{"formula": "Hf2 Se3 Te1", "sg": "P3m1, #156", "case": "arsenic substitutional on tellurium (As(Te)) (site 1 of 2), 1 out of 8", "xc": "HSE06+D3(BJ)", "electronic density of states near the Fermi level (within about 0.4 eV) [states/eV per atom]": 0.083}